Calculated properties

Calculations on Ce-doped polar orthorhombic HfO$_{2}$ (Pca2₁) with Ce on 6.25% of cation sites ((111) film, +3% biaxial strain, Hf$_{30}$Ce$_{2}$O$_{64}$ SQS cell, single domain, axis 1 = long axis, axis 3 ∥ P (fluorite reference)) with DFT (LDA) (remark: not checked against measurements) yield a stiffness tensor element c$_{44}$ of 80 GPa, a stiffness tensor element c$_{55}$ of 59 GPa and a stiffness tensor element c$_{66}$ of 104 GPa.
With HSE06 on r2SCAN geometries, we obtain for an O atom (bonded to 2 In, 1 Ga and 1 Zn; 3.73 Å from the defect) (the higher in coupling of 2 such) at interstitial H (charge +1; as a hydroxyl; nearest metals Zn at 2.3 Å, Zn at 2.4 Å, In at 2.5 Å, Ga at 2.7 Å and Ga at 3.4 Å) in underdense amorphous InGaZnO$_{4}$ of density 5.53 g/cm³ (remark: such values missed their lab check; a learned potential made the glass) a ¹⁷O quadrupole coupling C_Q (eQV_zz/h) of 3.99 MHz.
Calculations on N substituting for As (N$_{\mathrm{As}}$) in zinc-blende AlAs (1 × 10²⁰ neutral defects per cubic centimeter) with r2SCAN + T-matrix and Boltzmann transport (remark: this method missed its lab check) yield an average defect scattering rate of 0.5 THz phonons from the force-constant difference alone of 0.0031 ns⁻¹, an average defect scattering rate of 1 THz phonons from the force-constant difference alone of 0.073 ns⁻¹, an average defect scattering rate of 1.5 THz phonons from the force-constant difference alone of 0.74 ns⁻¹, an average defect scattering rate of 2 THz phonons from the force-constant difference alone of 4.0 ns⁻¹, an average defect scattering rate of 3 THz phonons from the force-constant difference alone of 40 ns⁻¹ and an average defect scattering rate of 4 THz phonons from the force-constant difference alone of 93 ns⁻¹.
With optB88-vdW//rev-vdW-DF2, we obtain for CH$_{3}$CH on Al/Sc-terminated Al$_{3}$Sc(111) (remark: the same calculation in rev-vdW-DF2 missed its lab check) an E$_{f}$ (vs. CH$_{4}$(g), H$_{2}$(g)) of 1.00 eV.
With r2SCAN+rVV10, we obtain for O-covered diamond(100) at 7.9 O atoms/nm², starting from the clean (2×1) symmetric-dimer surface (lateral cell area of 1.01 nm²) (remark: a rebuilt layer, which a real surface needn't reach; from a provisional projection; r2SCAN+rVV10's magnetism here may be an artefact) a back-bond strength as mean ICOHP before modification, C–C bonds that stay intact at surface C bonding to 2 added O of -11.50 eV and a mean ICOHP of remaining carbon–carbon back bonds after the modification at surface C attached to 2 added O of -11.18 eV.
With HSE06-D3//r2SCAN+rVV10, we obtain for HF/fluorinated rutile-GeO$_{2}$(110) (F_t 5.6 nm⁻², F_br 5.6 nm⁻²) (intact molecule, surface coverage 0.93 nm^-2) (remark: not checked against measurements; depends on the slab's thickness) an E$_{ads}$ (negative for stable adsorption) of -0.27 eV.
Calculations on C on As's site at the antiphase boundary on (110) in GaAs (F-43m) (after sliding sideways from the ideal structure, charge -1) with HSE06 on r2SCAN geometries (VASP) (remark: not checked against measurements; the reference site may not be converged) yield a segregation energy at the site closest to the fault plane (negative = bound) of 0.097 eV and a ΔE$_{seg}$ (most favorable site near the fault, negative = segregation favored) of -0.077 eV.
Calculations on a Ga atom (with a share of the trapped electrons; neighbours O at 1.90, 1.91 and 1.92 Å; nearest metal Ga at 2.57 Å; 1.36 Å from the defect) at an O vacancy (charge 0; the missing O was bonded to 2 Ga and 1 Zn; nearest metals Ga at 1.4 Å, Ga at 1.7 Å, Zn at 2.0 Å, Zn at 3.0 Å and In at 3.2 Å) in In-Ga-Zn oxide (amorphous, 2:1:2 metal atomic ratio) with DFT-r2SCAN (remark: such values missed their lab check; a learned potential made the glass) yield a ⁷¹Ga quadrupolar coupling constant C_Q of 15.6 MHz and an EFG asymmetry parameter η of 0.61.
With HSE06 ΔSCF, we obtain for an O atom (bonded to 2 Hf at 1.99 to 2.54 Å and 1 Zr at 2.04 Å; 2.7 Å from the defect's centre; 3.1 Å into the orthorhombic Hf0.5Zr0.5O2 from the interface) at an O vacancy (charge -2; 5.7 Å into the orthorhombic Hf0.5Zr0.5O2 from the interface) in a stack of orthorhombic Hf0.5Zr0.5O2(100) on amorphous SiO2 (remark: atoms' shifts narrowly missed their lab check; one small model of the interface; the alloy is an ordered stand-in) a ΔBE (O 1s, same atom, with defect minus without) of -0.34 eV.
Calculations on a free-standing (-111) film of 2 cation layers cut from monoclinic (P21/c) HfO2 (with 4 H2O taken up on each face per 44 Å² cell) with r2SCAN+rVV10 (remark: not checked against measurements) yield a mean bond length in cation plane 1 from each surface, averaged over both sides of 2.132 Å.
With rev-vdW-DF2//r2SCAN+rVV10, we obtain for the etch step *WBr3 + *Br → WBr4(g) (the W is an adatom, and takes Br from the terrace) on W(110) with 0.9 Br/nm² on the terrace (lateral cell area of 1.13 nm²) (remark: not checked against measurements; the initial surface has a lower form; the open-shell product is less sure) a reaction energy to the separated products of 6.07 eV.
Calculations on tris(acetylacetonato)ruthenium adsorbed on a full inhibitor layer of (dimethylamino)trimethylsilane (bound by SiMe3(NMe2) + H* → SiC3H9* + C2H7N; 2.8 per nm²), less one molecule per cell, on amorphous SiO$_{2}$ with 4.1 OH/nm² (lateral cell area: 1.45 nm²) with rev-vdW-DF2//r2SCAN+rVV10 (remark: not checked against measurements; crowded by its periodic images; one patch of a glass that a learned potential made; the slab has a lower form) yield a non-dissociative adsorption energy (negative if bound) of -0.78 eV.
With rev-vdW-DF2, we obtain for CH$_{3}$CH$_{2}$CH* → CH$_{3}$CH$_{2}$C* + H* on Ni/Si-terminated NiSi(111) (remark: this method missed its lab check) a barrier height from the adsorbed reactant to the transition state of 1.16 eV.
Calculations on the reaction N-H* + Mo(NtBu)2(NMe2)2 → N-Mo(NtBu)2(NMe2)* + HNMe2 (Mo(NtBu)2(NMe2)2 = bis(tert-butylimido)bis(dimethylamido)molybdenum) at a full inhibitor layer of butanal (bound by butanal → C4H8O*; 0.9 per nm²) on amorphous Si3N4 with 4.3 NH2 and 4.3 NH per nm² (1.16 nm² cell) with ωB97M-V//r2SCAN+rVV10 (remark: not checked against measurements; its edge-sharing tetrahedra may be unusually reactive; one patch of a glass that a learned potential made; the slab has a lower form) yield an E$_{TS}$ relative to the separated reactants of -0.37 eV, a shift of the transition-state energy by the inhibitor, inhibited less uninhibited surface, each at its best site of 0.05 eV, a ΔE$_{r}$ for forming the adsorbed products from the non-interacting reactants of -1.34 eV and a ΔE, separated reactants → separated products of -0.87 eV.
Calculations on C$_{2}$H$_{2}$* dissociation to 2 CH* on Cu(111) with rev-vdW-DF2 (remark: this method missed its lab check; the saddle has no imaginary mode on a rigid slab) yield a barrier height from the adsorbed reactant to the transition state of 2.08 eV and an E$_{TS}$ − E(gas-phase reactant) of 0.61 eV.
Calculations on the reaction CoCp(CO)2* → Co(cyclo[CCHCHCHCH])(CO)2* + H* on Si-terminated CoSi2(111) with RPBE//rev-vdW-DF2 (remark: this method puts whole depositions too far uphill) yield a reaction energy with each species adsorbed separately of 0.11 eV.